DFT results

We ran optB88-vdW on rev-vdW-DF2 geometries on an ordered monolayer of the sulfonic acid C12H26O3S (R-SO3H → RSO3* + ½ H2, R = dodecyl) on bare Ni(111) (4.81 molecules per nm², 1 per cell) (remark: not checked against measurements; uncertain by about 0.2 μB) and found that its change in spin moment of the ferromagnetic slab upon adsorption is 0.2 μB per molecule.